DFT results

crystal  symmetry  functional  remark  calculated k-mesh bandgap (can be wider than the actual bandgap, values under 0.1 eV given as 0) [eV]
Zn2InMn3O8  R-3m  DFT (r2SCAN)  -  0.00
Rb₄CaNi₃F₁₂  No. 166  DFT (r2SCAN)  -  3.31
LaCo₂GeSi  No. 129  DFT-PBE  -  0.00
TlCrO2F2  P21/m  DFT (r2SCAN)  -  0.88
Pb₄AlV₃O₁₃  No. 160  DFT (r2SCAN)  -  1.26
Dy₃FeGaSe₇  No. 173  DFT-PBE  4f levels left out  0.00
TlNi₃F₇  No. 74  DFT (r2SCAN)  -  1.63
WVO3F2  Cmcm  PBE+U  -  1.31
Sr₃LaCoO₆  No. 167  PBE+U  -  2.08
ZrFe₄As₂  No. 136  DFT-PBE  -  0.00
CsLiCrO₃  No. 63  DFT (r2SCAN)  -  0.00
KFeHfF₇  No. 63  PBE+U  -  4.31
NaLiCrO₃  No. 1  DFT (r2SCAN)  -  0.13
LiVNbO₄  No. 95  DFT (r2SCAN)  -  1.29
DyNiIn₃  No. 221  DFT-PBE  4f levels left out  0.00
AgCrF₅  No. 14  PBE+U  -  0.22
HoMn₆Sn₄Ge₂  No. 191  DFT-PBE  4f levels left out  0.00
Rb2Fe3ZnF12  C2/m  DFT (r2SCAN)  -  0.00
Ho₃Co₂Si₇  No. 38  DFT-PBE  4f levels left out  0.00
Gd₄Co₄Ge₇  No. 139  PBE+U  -  0.00
Pr₄CoCd  No. 216  DFT-PBE  4f levels left out  0.00
Ca3CoGe2O8  C2/c  PBE+U  -  2.84
Mg₂V₃O₈  No. 159  PBE+U  -  1.79
Ca₄FeVO₈  No. 65  PBE+U  -  1.28